Simulation summary

Zn₄AuIr₃ (I4/mmm, No. 139) / r2SCAN meta-GGA / mean Bader charge (Ir) -0.67 e / mean Bader charge (Au) -0.49 e / mean Bader charge (Zn) 0.62 e
Ni₃Sr (Pmmn, No. 59) / r2SCAN meta-GGA / mean Bader charge (Sr) 1.33 e / mean Bader charge (Ni) -0.44 e
SnLaSe (P4/nmm, No. 129) / r2SCAN+rVV10 / mean Bader charge (La) 1.70 e / mean Bader charge (Sn) -0.44 e / mean Bader charge (Se) -1.26 e
WTl₂Cl₈ (C2/m, No. 12) / r2SCAN+rVV10 / mean Bader charge (Tl) 0.79 e / mean Bader charge (W) 2.45 e / mean Bader charge (Cl) -0.50 e
Pb₂PtNa (Cmcm, No. 63) / r2SCAN meta-GGA / mean Bader charge (Na) 0.83 e / mean Bader charge (Pt) -1.11 e / mean Bader charge (Pb) 0.14 e
FrIn5S8 (C2/m) / r2SCAN meta-GGA / mean Bader charge (Fr) 0.85 e / mean Bader charge (In) 1.43 e / mean Bader charge (S) -1.00 e
SnFeCo₂O₆ (R3, No. 146) / r2SCAN+U / mean Bader charge (Co) 1.47 e / mean Bader charge (Fe) 1.95 e / mean Bader charge (Sn) 2.53 e / mean Bader charge (O) -1.24 e
VSi₂ (Fddd, No. 70) / r2SCAN meta-GGA / mean Bader charge (V) 0.88 e / mean Bader charge (Si) -0.44 e
YLa₃K₄Te₈ (R3̄m, No. 166) / r2SCAN+rVV10 / mean Bader charge (K) 0.80 e / mean Bader charge (La) 1.76 e / mean Bader charge (Y) 1.90 e / mean Bader charge (Te) -1.29 e
Sm2SnS5 (Pbam) / r2SCAN meta-GGA / mean Bader charge (Sm) 1.96 e / mean Bader charge (Sn) 1.70 e / mean Bader charge (S) -1.12 e
BiAgY₂O₆ (R3, No. 146) / r2SCAN meta-GGA / mean Bader charge (Ag) 0.62 e / mean Bader charge (Y) 2.27 e / mean Bader charge (Bi) 2.52 e / mean Bader charge (O) -1.28 e
La3Ag2Ga7 (R-3m) / r2SCAN meta-GGA / mean Bader charge (La) 1.28 e / mean Bader charge (Ag) -0.53 e / mean Bader charge (Ga) -0.40 e
Bi₂AuAgSr₂ (P3m1, No. 156) / r2SCAN+rVV10 / mean Bader charge (Sr) 1.43 e / mean Bader charge (Ag) -0.42 e / mean Bader charge (Au) -0.89 e / mean Bader charge (Bi) -0.78 e
Y2RhIrAl4 (Amm2) / r2SCAN meta-GGA / mean Bader charge (Y) 1.68 e / mean Bader charge (Rh) -3.65 e / mean Bader charge (Ir) -4.30 e / mean Bader charge (Al) 1.15 e
PtAg3 (P-6m2) / r2SCAN meta-GGA / mean Bader charge (Pt) -0.25 e / mean Bader charge (Ag) 0.08 e
Ta₃CS₃ (P2₁/m, No. 11) / r2SCAN meta-GGA / mean Bader charge (Ta) 1.75 e / mean Bader charge (C) -2.05 e / mean Bader charge (S) -1.07 e
TiRb₂Se₃ (Cmcm, No. 63) / r2SCAN+rVV10 / mean Bader charge (Rb) 0.81 e / mean Bader charge (Ti) 1.70 e / mean Bader charge (Se) -1.11 e
ζ-Cu₁₀Sb₃ / r2SCAN meta-GGA / mean Bader charge (Cu) 0.04 e / mean Bader charge (Sb) -0.12 e
Au₈Cu₂Pd₃ (P2/m, No. 10) / r2SCAN meta-GGA / mean Bader charge (Pd) 0.07 e / mean Bader charge (Cu) 0.37 e / mean Bader charge (Au) -0.12 e
LaMgPdAg (R3m) / r2SCAN meta-GGA / mean Bader charge (La) 1.47 e / mean Bader charge (Mg) 1.43 e / mean Bader charge (Pd) -1.71 e / mean Bader charge (Ag) -1.20 e
La2PtCu3Sn4 (P-4m2) / r2SCAN meta-GGA / mean Bader charge (La) 1.55 e / mean Bader charge (Pt) -1.31 e / mean Bader charge (Cu) -0.41 e / mean Bader charge (Sn) -0.14 e
AlGaFe₆ (P4/mmm, No. 123) / r2SCAN meta-GGA / mean Bader charge (Fe) -0.22 e / mean Bader charge (Ga) -0.10 e / mean Bader charge (Al) 1.40 e
MnSr₆N₅ (P6₃/mcm, No. 193) / r2SCAN meta-GGA / mean Bader charge (Sr) 1.40 e / mean Bader charge (Mn) 0.80 e / mean Bader charge (N) -1.84 e
Au₆Ag (R3̄, No. 148) / r2SCAN meta-GGA / mean Bader charge (Ag) 0.27 e / mean Bader charge (Au) -0.04 e
AuY₆C₃ (P2₁/m, No. 11) / r2SCAN meta-GGA / mean Bader charge (Y) 1.57 e / mean Bader charge (Au) -2.15 e / mean Bader charge (C) -2.42 e
VTi (P2₁/m, No. 11) / r2SCAN meta-GGA / mean Bader charge (Ti) 0.46 e / mean Bader charge (V) -0.46 e
InRh₈ (I4/mmm, No. 139) / r2SCAN meta-GGA / mean Bader charge (Rh) -0.10 e / mean Bader charge (In) 0.77 e
Ba2PdSn2 (C2/m) / r2SCAN meta-GGA / mean Bader charge (Ba) 1.20 e / mean Bader charge (Pd) -0.95 e / mean Bader charge (Sn) -0.73 e
PtLa₂Ca (R3m, No. 160) / r2SCAN meta-GGA / mean Bader charge (Ca) 0.44 e / mean Bader charge (La) 0.77 e / mean Bader charge (Pt) -1.98 e
AlInMg₃ (Pnma, No. 62) / r2SCAN meta-GGA / mean Bader charge (Mg) 1.33 e / mean Bader charge (In) -2.55 e / mean Bader charge (Al) -1.44 e
MnZnSrSe₃ (Cmcm, No. 63) / r2SCAN meta-GGA / mean Bader charge (Sr) 1.54 e / mean Bader charge (Zn) 0.76 e / mean Bader charge (Mn) 1.20 e / mean Bader charge (Se) -1.17 e
C6H4FeN3O4S (P-1) / r2SCAN+rVV10 / mean Bader charge (Fe) 1.06 e / mean Bader charge (C) 0.02 e / mean Bader charge (O) -0.46 e / mean Bader charge (N) 0.17 e / mean Bader charge (H) 0.11 e / mean Bader charge (S) -0.28 e